At the r²SCAN+rVV10 level, an N atom (bonded to 2 C and Sn, and to Si of the surface; one of 2 alike) of intact adsorbed Sn(NMe2)4 on clean β-Si<sub>3</sub>N<sub>4</sub>(0001) slab (surface concentration Γ = 0.67 nm⁻²) (remark: the surface is metastable, as it has a lower form) shows a shortest bond length N-C of 1.49 Å, a longest bond length N-C of 1.50 Å, a bond length N-Sn of 2.34 Å, a bond length N-Si (to the surface) of 1.84 Å and a height above the adsorbate-free surface's top heavy atom of 1.4 Å.
According to DFT-HSE06, the Zr-Ga pair (Zr<sub>Si</sub>–Ga<sub>Si</sub>) in α-quartz silica (space group P3<sub>2</sub>21, no. 154) (M<sub>tot</sub> = 1 μ_B at q = 0, M<sub>tot</sub> = 0 μ_B at q = -1) (remark: the pair isn't bound at some charges; such values missed their lab check) has an emission width at 0 K (electron capture at charge 0) of 0.66 eV.
At the PBE0-D3(BJ)//ωB97X-D3(BJ) level, the gas-phase dissociative ionization e⁻ + WOCl4(thf) → WOCl4 + THF⁺ + 2 e⁻ (thf: tetrahydrofuran) (remark: not checked against measurements) shows a thermochemical threshold energy at 0 K of 9.88 eV.
According to DFT-r2SCAN, an O atom (bonded to 3 In; 3.86 Å from the defect) at an O vacancy with one H 3.3 Å away (charge -1; as H on metal; the missing O was bonded to 3 In; the metals nearest to the vacant site are In at 1.4 Å, In at 1.9 Å, In at 2.3 Å, In at 3.1 Å and In at 3.8 Å) in a-In<sub>2</sub>O<sub>3</sub> (remark: such values missed their lab check; a learned potential made the glass; metals trap two of the electrons, and in HSE06 such forms are almost never as stable as charge +1) has a quadrupole coupling C_Q of ¹⁷O of 4.01 MHz and a field-gradient asymmetry η of 0.27.
At the r²SCAN on r²SCAN+rVV10 geometries level, a surface O atom (bonded to 2 Hf, and to Hf of the adsorbate; 0.2 Å above the adsorbate-free surface's top heavy atom) beside intact adsorbed HfCl4 on clean m-HfO<sub>2</sub>(001) (surface concentration Γ = 0.95 nm⁻²) (remark: the surface is metastable, as it has a lower form; partly dissociated, with a bond stretched by over 18%; a bond of the surface opens) shows a Bader charge of O (ground state) of -1.27 e and a Bader charge of O (with the core hole, counting its charge) of -0.78 e.
At the DFT-r2SCAN level, Sn_Ga at the Ga core of the vacancy-type Frank partial dislocation in gallium arsenide (space group F-43m, no. 216) (b = 1/3⟨111⟩, line direction ⟨110⟩, stacking fault on (111), lowest-energy core structure found, one defect per 16.0 Å of dislocation line) shows a distance from Sn to its nearest atom (at the core, charge +1) of 2.57 Å, a Löwdin charge of Sn (at the core, charge +1) of 0.40 e, a distance of its best site from the core's centre (charge +1) of 3.2 Å and an excess Voronoi volume of its best site in the clean core (charge +1) of -2.9 %.
According to harmonic transition-state theory on rev-vdW-DF2, SiH<sub>2</sub>I<sub>2</sub>* dissociation to SiHI<sub>2</sub>* + H* over Si-precovered, Si-terminated TaSi<sub>2</sub>(10-12) (11.8 adatoms/nm²) (in-plane cell area 1.53 nm²) (remark: this method missed its lab check on clean surfaces' barriers) has a log10 of the forward rate constant in s⁻¹ (200 °C) of 8.1, a log10 of the forward rate constant in s⁻¹ (300 °C) of 8.8, a log10 of the forward rate constant in s⁻¹ (400 °C) of 9.3, a log10 of the backward rate constant in s⁻¹ (300 °C, per site at unit coverages) of -0.8 and a log10 of the reaction probability per collision from the gas (300 °C) of -2.2.
According to PBEsol on r²SCAN geometries, the Ag interstitial in tungsten (space group Pm-3n, no. 223) (remark: not checked against measurements) has a solution energy (against bulk Ag) of 9.29 eV.
According to DFT-PBEsol, the N-Ga pair (N<sub>Ge</sub>–Ga<sub>Ge</sub>) in germanium (at the measured lattice, charge 0, C3v symmetry, local vibrational mode: the 2nd highest of 2) has a harmonic wavenumber (64-site cell, one k-point) of 398 cm-1.
At the DD-PBE0 + transition-state theory with r²SCAN prefactors level, H interstitial in amorphous In-Ga-Zn-O (In:Ga:Zn = 10:1:1) (177-atom supercell, sample 1) (remark: a learned potential made the glass; the activation energy is too high, to judge by measurements) shows a log10 of the diffusivity's Arrhenius prefactor in cm²/s (charge +1, 100 to 400 °C) of -0.8.
According to PBEsol on HSE06 geometries, the N-Mn pair (N<sub>i</sub>–Mn<sub>Ga</sub>) in gallium nitride (charge +1, spin 2, about Cs symmetry, nucleus: Ga with 4 N at 1.94 to 1.97 Å, 3.16 Å from the atom with the most spin, mean of 2 alike) (remark: a state with opposed spins is lower; not HSE06's ground state; the isotropic part lacks core polarization) has an isotropic ⁶⁹Ga hyperfine coupling a of 14.8 MHz and an axial ⁶⁹Ga hyperfine coupling b (A∥ = a + 2b) of 0.86 MHz.
At the RPBE level, aluminum arsenide (space group F-43m, no. 216) (uniaxial tension along [100] superimposed on a constant hydrostatic pressure of 8 GPa, other stress components relaxed, stress and strain relative to the hydrostatic state) (remark: past the first instability in r2SCAN) shows a true tensile stress (at 22.5% tensile strain) of 22.4 GPa, a true tensile stress (at 25% tensile strain) of 24.4 GPa, a true tensile stress (at 27.5% tensile strain) of 25.5 GPa, a true tensile stress (at 28.9% tensile strain) of 25.7 GPa, a true tensile stress (at 30% tensile strain) of 25.6 GPa and a true tensile stress (at 31.2% tensile strain) of 24.9 GPa.
According to rev-vdW-DF2, atomic S on the Si-terminated ZrSi2(021) surface (axes c < a < b, 1.6 S atoms/nm², most stable site) has a height of S above the clean surface's top atoms of 0.88 Å, a distance from S to the nearest Si of 2.15 Å, a distance from S to the nearest Zr of 2.64 Å and a Bader charge of S of -1.11 e.
At the PBEsol on r²SCAN geometries level, Os migration by the vacancy mechanism in ZrB2 (space group P6/mmm) (on Zr's site, paired with a vacancy of Zr) (remark: not checked against measurements; may not be converged with the cell's size) shows a solute-vacancy binding energy (positive if they attract) of 0.87 eV.
At the DFT-r2SCAN level, an O atom (bonded to 3 In; 3.11 Å from the defect) at an O vacancy (charge +2; the missing O was bonded to 1 In and 2 Zn; nearest metals Zn at 2.1 Å, Zn at 2.1 Å, In at 2.5 Å, In at 3.4 Å and Zn at 3.5 Å) in amorphous oxide of In and Zn in the atomic ratio 1:1 (remark: such values missed their lab check; a learned potential made the glass) shows a quadrupole coupling C_Q of ¹⁷O of 5.40 MHz and a field-gradient asymmetry η of 0.43.
According to B3LYP-D4/C-PCM, the first transition state (TS1) for breaking the Si-N bond of the Si3N4 model cluster Si(OH)<sub>3</sub>-NHSiH<sub>3</sub> with H<sub>3</sub>PO<sub>4</sub> in water (2 further explicit waters, etchant at 1 mol/L, associative path; at this point: Si-O forms) has a Si-N distance (bond to the leaving group) of 1.850 Å, a magnitude of the imaginary frequency of 38 cm-1, a Si-O distance (forming bond) of 2.701 Å and an angle between the forming bond and the bond to the leaving group of 172 degrees.
At the DFT-HSE06 level, the Cr-C pair (Cr<sub>i</sub>–C<sub>Si</sub>) in silicon (μ<sub>tot</sub>(q = +1) = 5 μB, μ<sub>tot</sub>(q = 0) = 4 μB, q = +1 in a metastable atomic configuration) (remark: the pair isn't bound at some charges; from an extrapolated curve; such values missed their lab check) shows a relaxation energy (charge 0, from the geometry of charge +1) of 0.85 eV and a Huang Rhys factor (charge 0, from the geometry of charge +1) of 45.
According to r²SCAN+rVV10, the etch reaction NiF2(s) + 2 HNMe2(g) → Ni(NMe2)2(g) + 2 HF(g) of NiF<sub>2</sub> in its bulk form (space group P42/mnm) (remark: its electronic state is in doubt) has an overall reaction energy per atom removed of 4.10 eV.
According to RPBE//r²SCAN+rVV10, the ligand transfer F* + AlCl2(CH3) → Cl* + AlFCl(CH3), which hands Cl to a top Mg atom (originally bonded to 5 F) on MgF<sub>2</sub>(110) (surface area of 1.58 nm² per cell) (remark: not checked against measurements) has an energy of the most strongly bound state found (relative to the separated reactants) of -0.94 eV.
According to RPBE//rev-vdW-DF2, surface-bound AlH<sub>2</sub>F on aluminum-terminated NiAl(100) (remark: the same calculation in rev-vdW-DF2 missed its lab check) has an adsorption energy (negative if bound) of -2.19 eV and a formation energy (against Al(s), HF(g) and H2(g)) of -2.60 eV.
According to rev-vdW-DF2, a bilayer of BiTeCl (Te-Bi-Cl from the bottom) sliding from AbC AbC to AbC BcA stacking (stacking sequence read from the bottom up, capital letters denote anions) (remark: not checked against measurements) has a lattice constant (fixed at the lone layer's) of 4.250 Å, a change in the electrostatic potential step (vacuum above minus below) of 55.7 mV and a switchable 2D polarization (half the magnitude of the change in the vertical dipole per area) of 0.246 pC/m.
According to B2GP-PLYP-D3(BJ)//ωB97X-D3(BJ), gaseous YCl2(NHtBu) (name: (tert-butylamido)dichloroyttrium) (remark: not checked against measurements) has a vertical ionization energy of 8.82 eV, an adiabatic ionization energy (the cation is rearranged) of 8.02 eV, a vertical electron affinity of 0.86 eV, an adiabatic electron affinity of 1.00 eV and an anion vertical detachment energy of 1.36 eV.
At the LAK on r²SCAN geometries level, cubic SrTiO<sub>3</sub> (Pm-3m) with a 6.25% Ta fraction on the Ti sublattice (1.0×10²¹ cm⁻³) (neutral dopants on a regular lattice, r2SCAN cell of the dopant-free crystal, SOC off) (remark: not checked against measurements; forms that distort the whole host were lower) shows a number of free electrons per dopant of 1.
According to TASK on r²SCAN geometries, Tl-doped InSb (F-43m, 4.5×10²⁰ cm⁻³, 3.12% of In sites substituted) (periodically repeated neutral impurity, at the pure host's r2SCAN+rVV10 lattice constants, SOC not included) (remark: not checked against measurements) has a number of free carriers per dopant in the host's bands of 0.00.
At the r²SCAN + T-matrix and Boltzmann transport level, the Cu interstitial in aluminum antimonide (charge state +1, free-carrier scattering neglected, defect concentration 1 × 10²⁰ cm⁻³, T = 300 K, RTA) (remark: this method missed its lab check on dopants that give free carriers; the defect's scattering is probably a little low) shows a phonon frequency (below which 50% of the heat is carried) of 1.2 THz and a phonon mean free path (below which 50% of the heat is carried) of 360 nm.
According to RPBE//rev-vdW-DF2, N<sub>2</sub>H<sub>4</sub>* → 2 NH<sub>2</sub>* on CH<sub>2</sub>CHCHCH<sub>2</sub>-precovered Mo(110) (1.8 CH<sub>2</sub>CHCHCH<sub>2</sub>/nm²) (in-plane cell area 1.12 nm²) (remark: not checked against measurements; the layer has a lower arrangement that the search missed) has a reaction energy (each species adsorbed separately) of -2.87 eV.
At the BEEF-vdW + harmonic transition-state theory on rescaled rev-vdW-DF2 geometries and vibrations level, outward diffusion of P at the stepped Ir(211) surface (1.4 P atoms/nm², from its most stable site up to 2.15 Å deep to that on the surface) (remark: not checked against measurements; a host atom moved far off its site; metastable, as a structure with a displaced host atom lies lower; the saddle leads to a state with a displaced host atom) shows a log10 of the rate constant in s⁻¹ (200 °C) of 12.0, a log10 of the rate constant in s⁻¹ (300 °C) of 12.2 and a log10 of the rate constant in s⁻¹ (400 °C) of 12.3.
According to r²SCAN on HSE06 geometries, Os incorporated on the Al sublattice in sapphire (alumina) (charge 0, spin 1/2, about C3 symmetry, nucleus: O with 3 Al at 1.84 to 2.03 Å and 1 Os at 2.04 Å, 2.04 Å from the atom with the most spin, mean of 3 alike) has a quadrupole coupling eQVzz/h of ¹⁷O of 2.94 MHz and a net spin on the atom (in its Voronoi cell) of 0.030 electrons.
At the BEEF-vdW on rev-vdW-DF2 geometries level, an ordered monolayer of the thiol C8H18S (R-SH → RS* + ½ H2, R = octyl) on clean Nb(110) single-crystal surface (surface density 4.34 molecules per nm², 1 in each cell) (remark: not checked against measurements) shows a reaction energy per molecule (from the uncoated surface and the gas, negative if favourable) of -2.97 eV and a work function of the uncoated surface of 4.68 eV.
According to DFT-HSE06, an O vacancy near the interface of amorphous ZrO2 on amorphous SiO2 (5.7 Å into the amorphous ZrO2 from interface 2, at a site bonded to 3 Zr) (remark: one site in one model; this method missed its lab check; includes rebonding) has a vertical level above valence band of amorphous ZrO2 (charge +1 to 0) of 4.57 eV, a relaxation energy after the vertical transition (charge +1 to 0) of 1.05 eV, a vertical level above valence band of amorphous ZrO2 (charge 0 to +1) of 2.30 eV, a relaxation energy after the vertical transition (charge 0 to +1) of 1.22 eV and a mass-weighted displacement ΔQ between the charge states (+1/0) of 5.7 amu^½ Å.
According to r²SCAN+rVV10, the etch step SF6(g) → 4 F (each on 1 Si) + SF2 (on 1 C) (SF6 breaking its S-F bond) on bare 4H-SiC(11-20) (1.07 nm² cell) has a F-S distance at the transition state (a bond that the reaction breaks) of 1.87 Å and a lower bound on the transition state's imaginary frequency of 591 cm-1.
At the r²SCAN+rVV10 on r²SCAN geometries level, Fe interstitial in a-Si<sub>3</sub>N<sub>4</sub> (+1 charge state, Fermi level at the middle of the gap, averaged over supercells using the most stable site in each) (remark: not checked against measurements; a learned potential made the glass; the guest binds to a flaw of the glass in some cells) shows a solution energy (against bulk Fe) of 1.50 eV and a solution energy (against a free Fe atom) of -3.39 eV.